Compound & Case & Method & Remark & Classical turning point at 1000 eV [Å] & Classical turning point at 3000 eV [Å] \\
\hline
two-atom system of uncharged Be and Cs in free space & lowest electronic state found, head-on collision, by centre-of-mass energy & scalar-relativistic ωB97M-V & not checked against measurements & 0.3839 & 0.2379 \\